Relaxed structures from a DFT study of interstitial Be at the threading mixed (a+c) dislocation in GaN (P63mc)

They can include metastable forms and reference structures, such as a clean host or a free molecule. Learned potentials proposed many of the starting structures, and made any amorphous part.

The defect in the dipole's cell (BeGa336N336), relaxed in r2SCAN:
673
Lattice="19.2073 -19.3712 2.4399 18.9034 19.3712 -3.2153 0 0 10.3674" pbc="T T T"
N 21.713 9.213 -1.759
N 16.948 12.016 -1.815
N 23.346 11.99 -1.768
N 20.178 11.985 -1.719
Ga 13.673 10.159 -1.568
N 18.772 14.771 -1.586
N 21.951 14.758 -1.595
N 15.504 14.905 -1.647
Ga 28.041 7.442 -1.497
Ga 26.453 10.156 -1.358
N 20.664 17.538 -1.373
Ga 16.89 10.129 -1.257
Ga 15.34 12.992 -1.253
N 17.5 17.588 -1.335
Ga 24.914 7.418 -1.192
Ga 23.304 10.153 -1.161
Ga 24.948 12.91 -1.163
Ga 26.62 4.708 -1.122
Ga 18.546 7.355 -1.134
Ga 21.758 7.385 -1.076
Ga 20.119 10.131 -1.125
Ga 18.588 12.902 -1.071
Ga 21.788 12.903 -1.054
Ga 20.332 4.614 -0.915
Ga 23.508 4.644 -0.94
Ga 17.225 15.713 -0.896
Ga 20.404 15.674 -0.88
Ga 28.593 2.074 -0.792
Ga 25.448 1.912 -0.71
Ga 35.352 0.98 -0.554
Ga 32.209 1.242 -0.556
Ga 19.133 1.826 -0.634
Ga 22.291 1.866 -0.647
Ga 19.131 18.462 -0.636
Ga 30.308 -0.545 -0.467
Ga 24.183 -0.888 -0.361
Ga 27.302 -0.796 -0.387
N 7.084 4.633 -0.278
N 32.573 4.779 -0.349
Ga 29.117 -3.52 -0.077
Ga 12.853 0.54 -0.126
Ga 34.172 3.78 -0.077
N 10.36 4.574 -0.117
N 8.855 7.381 -0.083
Ga 9.892 0.841 0.039
Ga 3.586 0.919 0.087
Ga 6.747 0.911 0.058
N 10.499 10.189 0.054
N 12.121 7.328 0.201
Ga 16.775 -3.8 0.31
Ga 5.451 3.692 0.277
Ga 8.662 3.663 0.334
N 29.555 4.794 0.28
N 13.723 4.412 0.4
Ga 7.207 6.461 0.446
N 27.98 7.465 0.443
N 13.719 10.214 0.404
Ga 31.155 -6.527 0.551
Ga 11.933 3.577 0.556
Ga 10.43 6.415 0.625
N 15.327 7.297 0.588
N 26.408 10.178 0.586
N 12.2 -4.778 0.73
Ga 31.192 4.083 0.735
N 16.921 10.132 0.709
N 15.399 13.022 0.721
Ga 15.389 -6.59 0.834
N 26.596 4.683 0.82
N 18.566 7.335 0.829
N 24.893 7.412 0.754
Ga 12.077 9.219 0.832
N 20.121 10.132 0.832
N 23.284 10.161 0.789
N 24.905 12.942 0.786
N 10.642 -7.444 0.894
N 17.126 4.511 0.923
Ga 29.606 6.601 0.897
N 21.761 7.372 0.878
N 18.594 12.92 0.89
N 21.766 12.925 0.9
N 20.36 4.582 1.045
N 23.521 4.62 1.012
Ga 13.674 6.296 1.009
Ga 13.665 12.123 1.027
Ga 13.839 -9.274 1.081
Ga 28.02 9.268 1.072
N 20.399 15.712 1.075
N 17.297 15.754 1.064
Ga 13.84 -4.064 1.188
N 33.559 -1.612 1.16
N 25.487 1.876 1.248
N 28.653 2.002 1.16
Ga 15.27 9.193 1.188
N 7.555 -7.394 1.251
Ga 12.273 -6.588 1.341
N 9.232 -4.672 1.279
N 16.008 1.64 1.345
N 19.162 1.782 1.325
N 22.325 1.833 1.31
Ga 26.503 6.526 1.322
N 19.11 18.51 1.317
N 35.389 1.065 1.399
N 32.253 1.34 1.38
Ga 28.197 3.83 1.413
Ga 16.949 6.407 1.404
Ga 18.512 9.201 1.42
Ga 24.883 9.242 1.355
Ga 16.941 11.981 1.391
Ga 10.691 -9.246 1.51
N 6.177 -4.613 1.519
N 30.321 -0.541 1.455
Ga 23.371 6.475 1.525
Ga 21.721 9.22 1.472
Ga 20.174 11.968 1.506
Ga 23.353 11.984 1.465
N 11.208 -1.989 1.569
N 21.063 -0.964 1.639
N 24.216 -0.924 1.593
N 27.336 -0.831 1.561
Ga 15.601 3.514 1.58
Ga 20.188 6.45 1.553
Ga 18.812 14.742 1.645
Ga 21.956 14.74 1.638
Ga 15.71 14.807 1.621
Ga 33.317 -3.419 1.749
N 8.073 -1.854 1.699
N 14.761 -1.366 1.7
N 17.892 -1.056 1.711
Ga 18.806 3.654 1.739
Ga 25.134 3.732 1.679
Ga 9.168 -6.509 1.792
Ga 30.999 -4.223 1.819
N 4.92 -1.834 1.791
N 12.834 0.569 1.803
Ga 21.994 3.697 1.763
Ga 10.835 -3.826 1.858
N 22.982 -3.712 1.904
N 26.147 -3.672 1.908
N 29.203 -3.479 1.862
Ga 35.212 -0.803 1.857
N 34.146 3.872 1.857
Ga 20.658 17.517 1.859
Ga 17.515 17.559 1.891
N 19.846 -3.751 2
Ga 32.137 -0.573 1.971
N 3.613 0.943 2.041
N 6.772 0.938 2.011
N 9.907 0.881 1.989
Ga 23.96 0.949 2.023
Ga 27.145 1.044 1.971
Ga 30.372 1.481 2.047
N 23.076 -14.73 2.138
N 24.784 -6.468 2.117
Ga 17.665 0.832 2.094
Ga 20.798 0.91 2.062
N 19.908 -14.722 2.22
N 24.824 -11.979 2.241
N 23.255 -9.235 2.239
N 21.601 -6.493 2.163
N 28.015 -6.401 2.224
N 16.756 -3.884 2.246
Ga 7.781 -3.711 2.152
Ga 14.656 0.578 2.245
Ga 33.866 2.022 2.188
N 5.477 3.717 2.234
N 21.628 -11.986 2.273
N 26.471 -9.213 2.277
Ga 4.657 -3.694 2.286
Ga 25.85 -1.79 2.321
Ga 29 -1.627 2.29
N 8.694 3.698 2.296
N 16.786 -14.661 2.42
N 18.472 -11.973 2.446
N 20.083 -9.253 2.353
N 18.46 -6.542 2.363
Ga 19.54 -1.884 2.422
Ga 22.694 -1.841 2.35
Ga 12.882 -1.401 2.407
Ga 9.718 -1.004 2.395
N 7.231 6.483 2.405
N 31.258 -6.293 2.518
Ga 16.385 -2.037 2.526
Ga 3.379 -0.922 2.531
Ga 6.542 -0.931 2.473
N 11.968 3.598 2.514
N 31.067 3.756 2.549
Ga 19.628 -18.448 2.585
N 16.93 -9.26 2.623
Ga 24.607 -4.594 2.612
N 10.467 6.43 2.591
Ga 21.458 -4.628 2.662
Ga 27.819 -4.509 2.686
Ga 11.571 1.702 2.716
Ga 8.398 1.818 2.734
Ga 5.23 1.85 2.733
Ga 21.485 -15.684 2.753
N 15.334 -11.94 2.77
Ga 23.216 -7.381 2.81
Ga 26.416 -7.339 2.831
N 15.332 -6.563 2.772
Ga 18.371 -4.688 2.846
Ga 2.07 1.852 2.775
N 29.544 6.534 2.835
N 12.125 9.198 2.803
Ga 18.346 -15.672 2.878
Ga 23.222 -12.912 2.856
Ga 21.688 -10.159 2.93
Ga 24.863 -10.134 2.886
Ga 20.074 -7.416 2.937
Ga 7.106 4.611 2.944
Ga 32.673 4.683 2.9
Ga 20.062 -12.919 2.957
Ga 28.07 -10.124 3.003
N 13.783 -9.244 3.02
N 13.722 -3.779 3.005
N 13.738 6.3 2.987
N 27.97 9.236 3.013
N 13.745 12.078 3.021
Ga 18.545 -10.166 3.123
Ga 29.666 -7.259 3.054
Ga 10.365 4.533 3.096
Ga 8.849 7.375 3.133
Ga 16.938 -12.887 3.201
N 12.203 -11.9 3.215
Ga 16.959 -7.444 3.233
N 15.315 9.177 3.16
N 12.212 -6.531 3.28
Ga 15.31 -4.724 3.327
N 26.449 6.479 3.266
N 24.855 9.225 3.301
Ga 10.49 10.192 3.252
N 28.102 3.731 3.354
N 16.98 6.383 3.37
Ga 12.081 7.303 3.41
N 18.531 9.195 3.382
N 21.716 9.211 3.425
N 16.976 11.994 3.361
N 23.35 11.988 3.416
Ga 15.409 -10.146 3.458
N 10.636 -9.212 3.451
N 15.54 3.522 3.518
Ga 29.698 4.74 3.527
N 20.181 6.426 3.51
N 23.34 6.442 3.476
N 20.187 11.981 3.464
Ga 13.831 -12.804 3.616
N 25.073 3.672 3.626
Ga 13.758 4.421 3.634
Ga 13.68 10.175 3.602
N 15.597 14.831 3.568
N 18.787 14.767 3.608
N 21.957 14.757 3.592
Ga 13.836 -7.449 3.676
N 9.108 -6.468 3.735
N 33.551 -3.339 3.663
N 18.766 3.622 3.697
N 21.947 3.653 3.717
Ga 28.041 7.442 3.687
N 10.74 -3.741 3.792
N 35.238 -0.725 3.808
Ga 15.296 7.296 3.797
Ga 26.454 10.156 3.826
N 20.666 17.535 3.815
Ga 12.264 -10.112 3.881
N 32.157 -0.573 3.905
N 27.099 0.964 3.931
Ga 16.901 10.116 3.929
Ga 15.371 12.938 3.94
N 17.499 17.573 3.852
Ga 12.352 -4.732 3.976
Be 32.188 -4.006 4.025
N 17.619 0.789 4.044
N 20.749 0.86 4.016
N 23.907 0.893 3.979
N 30.312 1.337 3.986
Ga 24.915 7.417 3.992
Ga 23.306 10.152 4.023
Ga 24.95 12.91 4.021
Ga 10.71 -7.423 4.138
N 7.718 -3.661 4.097
N 33.867 2.1 4.139
Ga 17.082 4.558 4.136
Ga 26.623 4.706 4.062
Ga 18.549 7.35 4.05
Ga 21.76 7.383 4.108
Ga 20.123 10.128 4.06
Ga 18.597 12.895 4.111
Ga 21.792 12.901 4.131
N 4.615 -3.652 4.237
N 14.619 0.549 4.178
Ga 23.512 4.641 4.245
N 22.656 -1.893 4.305
N 25.834 -1.849 4.277
N 29.019 -1.776 4.252
N 12.829 -1.326 4.342
Ga 20.335 4.611 4.269
Ga 17.233 15.7 4.321
Ga 20.407 15.671 4.31
N 19.495 -1.94 4.376
Ga 33.64 -1.578 4.434
N 9.66 -0.952 4.354
N 6.487 -0.884 4.428
Ga 28.605 2.072 4.395
N 19.655 -18.413 4.54
Ga 7.584 -7.394 4.492
Ga 9.267 -4.697 4.524
N 16.385 -2.116 4.476
N 3.338 -0.878 4.484
Ga 22.3 1.862 4.537
Ga 25.463 1.902 4.476
Ga 19.127 18.457 4.548
N 21.421 -4.668 4.612
N 24.617 -4.627 4.569
Ga 35.401 1.031 4.642
Ga 32.225 1.267 4.628
Ga 15.986 1.716 4.568
Ga 19.138 1.824 4.55
N 21.503 -15.659 4.705
N 27.928 -4.549 4.663
Ga 30.357 -0.537 4.707
N 11.508 1.785 4.674
N 2.029 1.894 4.727
N 5.189 1.889 4.687
N 8.359 1.864 4.69
N 18.354 -15.629 4.825
N 23.23 -12.895 4.809
N 24.87 -10.129 4.843
N 23.202 -7.394 4.765
N 26.433 -7.351 4.796
N 18.298 -4.745 4.79
Ga 6.179 -4.629 4.756
Ga 11.158 -2.075 4.803
Ga 24.215 -0.894 4.824
Ga 27.375 -0.83 4.799
N 32.571 4.783 4.835
N 20.055 -12.899 4.905
N 21.673 -10.155 4.88
N 20.031 -7.435 4.884
Ga 8.046 -1.886 4.927
Ga 14.735 -1.284 4.938
Ga 17.878 -0.995 4.934
Ga 21.05 -0.928 4.866
N 7.086 4.632 4.904
N 28.102 -10.118 4.966
N 29.736 -7.279 5.038
Ga 4.901 -1.856 5.021
N 16.908 -12.861 5.141
N 18.51 -10.165 5.067
Ga 22.99 -3.681 5.13
Ga 26.197 -3.638 5.122
Ga 12.855 0.538 5.057
Ga 34.178 3.796 5.109
N 10.36 4.571 5.066
N 8.856 7.376 5.097
N 16.891 -7.475 5.176
Ga 19.846 -3.712 5.233
Ga 9.895 0.84 5.222
Ga 6.752 0.911 5.241
N 10.509 10.167 5.217
Ga 18.126 -17.485 5.302
Ga 24.788 -6.439 5.344
N 15.194 -4.816 5.264
Ga 29.538 -3.581 5.323
Ga 3.596 0.921 5.271
Ga 23.115 -14.752 5.367
N 15.353 -10.164 5.399
Ga 21.61 -6.466 5.395
Ga 28.023 -6.395 5.444
N 31.458 -4.349 5.363
N 12.12 7.317 5.384
Ga 19.965 -14.749 5.454
Ga 21.661 -11.991 5.506
Ga 24.837 -11.982 5.467
Ga 23.267 -9.22 5.468
Ga 26.466 -9.198 5.5
Ga 16.783 -3.8 5.493
Ga 5.454 3.692 5.46
Ga 8.663 3.661 5.517
N 29.554 4.793 5.465
N 13.761 -12.847 5.555
Ga 20.113 -9.241 5.59
N 13.761 -7.485 5.616
Ga 18.486 -6.513 5.603
N 13.724 4.407 5.583
Ga 7.207 6.458 5.627
N 27.98 7.465 5.627
N 13.723 10.171 5.579
Ga 16.864 -14.703 5.661
Ga 18.526 -11.986 5.685
Ga 11.934 3.574 5.738
N 12.201 -10.142 5.821
Ga 10.429 6.408 5.808
N 15.331 7.286 5.771
N 26.407 10.179 5.77
Ga 16.979 -9.269 5.865
Ga 31.309 -6.284 5.856
N 12.202 -4.778 5.914
Ga 31.191 4.085 5.921
N 24.894 7.413 5.938
N 16.92 10.129 5.897
N 15.382 12.975 5.909
Ga 15.399 -11.974 6.012
Ga 15.392 -6.589 6.017
N 26.598 4.682 6.004
N 18.567 7.334 6.014
Ga 12.077 9.199 6.016
N 20.119 10.135 6.017
N 23.282 10.163 5.973
N 24.901 12.943 5.97
N 10.643 -7.444 6.077
N 17.127 4.507 6.107
Ga 29.605 6.601 6.081
N 21.762 7.373 6.062
N 18.581 12.919 6.071
N 21.759 12.927 6.084
N 20.361 4.582 6.229
N 23.524 4.619 6.196
Ga 13.675 6.289 6.191
Ga 13.701 12.041 6.227
Ga 13.841 -9.273 6.264
N 28.656 1.996 6.346
Ga 28.019 9.268 6.256
N 17.143 15.728 6.273
N 20.345 15.706 6.264
N 7.557 -7.394 6.435
Ga 13.843 -4.064 6.37
N 33.553 -1.625 6.362
N 25.495 1.869 6.433
Ga 15.276 9.175 6.371
Ga 12.271 -11.937 6.459
Ga 12.275 -6.588 6.525
N 9.234 -4.672 6.463
N 16.009 1.639 6.529
N 19.164 1.782 6.509
N 22.328 1.832 6.494
Ga 26.503 6.525 6.506
Ga 24.882 9.243 6.538
N 19.065 18.496 6.5
Ga 33.246 -3.513 6.598
N 30.326 -0.558 6.633
N 35.39 1.041 6.599
N 32.254 1.324 6.569
Ga 28.197 3.825 6.598
Ga 16.952 6.402 6.588
Ga 18.511 9.201 6.605
Ga 16.936 11.985 6.584
Ga 23.348 11.987 6.649
Ga 10.692 -9.245 6.694
N 6.179 -4.614 6.703
N 27.366 -0.862 6.746
Ga 20.189 6.45 6.737
Ga 23.372 6.475 6.708
Ga 21.72 9.222 6.655
Ga 20.166 11.975 6.69
Ga 15.433 14.811 6.725
N 11.209 -1.99 6.752
N 21.068 -0.965 6.822
N 24.228 -0.927 6.777
Ga 15.601 3.513 6.763
Ga 18.727 14.743 6.825
Ga 21.924 14.743 6.82
N 8.074 -1.855 6.883
N 14.763 -1.366 6.884
N 17.895 -1.056 6.895
Ga 18.807 3.653 6.922
Ga 21.995 3.696 6.946
Ga 25.136 3.727 6.861
Ga 9.169 -6.51 6.976
Ga 10.837 -3.826 7.041
N 4.921 -1.836 6.976
N 12.835 0.567 6.986
N 34.146 3.866 7.042
Ga 20.628 17.514 7.04
N 22.998 -3.713 7.084
N 26.184 -3.68 7.073
Ga 35.203 -0.832 7.065
Ga 27.153 1.024 7.147
Ga 17.457 17.541 7.076
N 19.853 -3.75 7.182
Ga 32.132 -0.587 7.165
N 3.613 0.94 7.225
N 6.772 0.936 7.195
N 9.908 0.879 7.173
Ga 20.799 0.91 7.245
Ga 23.963 0.947 7.205
Ga 30.367 1.462 7.23
N 18.097 -17.424 7.256
N 23.08 -14.727 7.321
N 21.606 -6.491 7.346
N 24.794 -6.471 7.302
Ga 7.782 -3.712 7.336
N 29.453 -3.595 7.285
Ga 17.666 0.831 7.278
N 19.918 -14.712 7.403
N 24.824 -11.98 7.424
N 23.258 -9.233 7.421
N 28.029 -6.442 7.404
N 16.76 -3.883 7.429
Ga 14.656 0.577 7.429
Ga 33.864 2.015 7.37
N 5.473 3.712 7.417
N 21.631 -11.982 7.456
N 20.085 -9.25 7.536
N 26.471 -9.22 7.46
N 18.462 -6.54 7.546
Ga 4.658 -3.694 7.473
Ga 22.698 -1.843 7.531
Ga 25.86 -1.799 7.499
Ga 29.031 -1.684 7.467
N 8.692 3.693 7.479
N 16.793 -14.651 7.604
N 18.475 -11.968 7.63
Ga 19.543 -1.884 7.604
Ga 12.883 -1.403 7.591
Ga 9.718 -1.005 7.579
N 7.219 6.466 7.586
Ga 16.387 -2.036 7.709
Ga 3.378 -0.924 7.717
Ga 6.542 -0.933 7.658
N 11.969 3.595 7.697
N 31.067 3.753 7.733
Ga 19.647 -18.437 7.769
N 16.931 -9.258 7.807
N 31.324 -6.347 7.825
Ga 21.465 -4.627 7.842
Ga 24.621 -4.595 7.787
Ga 27.83 -4.542 7.828
N 10.462 6.42 7.775
Ga 21.491 -15.68 7.936
Ga 11.571 1.699 7.9
Ga 5.229 1.846 7.918
Ga 8.398 1.814 7.918
Ga 23.223 -12.911 8.039
N 15.334 -11.937 7.954
Ga 23.219 -7.38 7.994
Ga 26.415 -7.349 8.022
N 15.332 -6.561 7.955
Ga 18.374 -4.686 8.029
Ga 2.068 1.848 7.959
N 29.544 6.533 8.019
N 12.11 9.184 7.993
Ga 18.359 -15.654 8.065
Ga 20.066 -12.913 8.141
Ga 21.689 -10.156 8.114
Ga 24.862 -10.137 8.07
Ga 20.076 -7.414 8.121
Ga 7.101 4.601 8.128
Ga 32.673 4.681 8.084
Ga 28.07 -10.135 8.176
N 13.782 -9.243 8.204
Ga 29.645 -7.319 8.226
N 13.722 -3.778 8.187
N 13.738 6.296 8.17
N 27.969 9.236 8.197
N 13.716 12.051 8.195
Ga 18.547 -10.162 8.306
Ga 10.365 4.527 8.28
Ga 8.833 7.347 8.317
N 15.308 9.174 8.345
Ga 16.94 -12.88 8.385
N 12.201 -11.899 8.399
Ga 16.96 -7.442 8.417
N 26.448 6.48 8.45
Ga 10.435 10.114 8.45
N 12.211 -6.53 8.464
Ga 15.311 -4.723 8.51
Ga 31.247 -4.483 8.475
N 33.059 -3.573 8.542
N 28.099 3.732 8.537
N 24.854 9.226 8.485
Ga 15.409 -10.144 8.642
N 10.635 -9.211 8.635
N 16.978 6.383 8.554
Ga 12.079 7.291 8.595
N 18.523 9.203 8.567
N 15.539 3.521 8.701
Ga 29.698 4.739 8.709
N 20.178 6.429 8.694
N 23.337 6.445 8.659
Ga 13.83 -12.8 8.8
N 25.068 3.677 8.807
Ga 13.758 4.419 8.818
Ga 13.836 -7.448 8.86
N 9.106 -6.467 8.92
N 18.764 3.623 8.88
N 21.943 3.655 8.9
N 10.737 -3.74 8.976
N 35.119 -0.824 9.007
Ga 15.295 7.294 8.983
Ga 12.263 -10.111 9.065
N 32.096 -0.602 9.099
N 27.075 0.977 9.107
Ga 12.351 -4.73 9.16
N 17.615 0.79 9.227
N 20.742 0.862 9.198
N 23.894 0.897 9.161
N 30.293 1.325 9.167
Ga 10.709 -7.421 9.322
N 7.71 -3.661 9.282
N 33.846 2.082 9.316
Ga 17.081 4.559 9.32
N 4.596 -3.653 9.423
N 28.92 -1.731 9.415
N 14.617 0.549 9.362
N 22.631 -1.893 9.485
N 25.785 -1.849 9.456
N 12.826 -1.325 9.526
N 9.656 -0.951 9.538
N 19.483 -1.94 9.559
Ga 33.469 -1.764 9.563
N 6.479 -0.885 9.613
N 19.655 -18.418 9.724
Ga 7.581 -7.392 9.676
Ga 9.262 -4.695 9.708
N 24.53 -4.641 9.742
N 16.38 -2.116 9.659
N 3.318 -0.882 9.669
N 21.389 -4.674 9.792
N 27.655 -4.615 9.767
Ga 15.983 1.717 9.751
N 21.501 -15.663 9.889
N 23.18 -7.405 9.947
Ga 6.167 -4.627 9.939
N 11.506 1.786 9.857
N 2.014 1.888 9.912
N 5.182 1.888 9.872
N 8.356 1.865 9.874
N 18.353 -15.636 10.013
N 23.224 -12.901 9.993
N 24.854 -10.144 10.026
N 26.388 -7.381 9.983
N 18.285 -4.748 9.973
Ga 11.155 -2.075 9.987
Ga 21.035 -0.925 10.05
N 20.052 -12.904 10.09
N 21.665 -10.161 10.064
N 28.066 -10.167 10.141
N 20.021 -7.439 10.067
Ga 8.04 -1.886 10.111
Ga 14.731 -1.284 10.122
Ga 17.87 -0.994 10.117
N 29.593 -7.432 10.183
Ga 4.888 -1.856 10.205
N 16.907 -12.864 10.325
N 18.505 -10.168 10.251
N 30.723 -4.667 10.279
Ga 22.942 -3.681 10.316
Ga 26.07 -3.646 10.312
N 16.886 -7.477 10.359
N 15.187 -4.817 10.447
Ga 19.827 -3.712 10.417
Ga 18.124 -17.494 10.491
Ga 24.759 -6.447 10.526
Ga 19.963 -14.753 10.64
Ga 23.112 -14.757 10.552
N 15.35 -10.166 10.583
Ga 21.597 -6.468 10.579
Ga 27.961 -6.407 10.623
N 13.76 -12.849 10.739
Ga 21.657 -11.995 10.691
Ga 24.83 -11.991 10.651
Ga 23.258 -9.227 10.652
Ga 26.448 -9.218 10.682
Ga 16.863 -14.706 10.845
Ga 20.108 -9.244 10.774
N 13.759 -7.486 10.799
Ga 18.479 -6.514 10.787
Ga 18.524 -11.989 10.87
N 12.2 -10.143 11.004
Ga 16.977 -9.27 11.049
Ga 15.398 -11.976 11.196
Ga 12.27 -11.938 11.643
N 18.063 -17.456 12.441
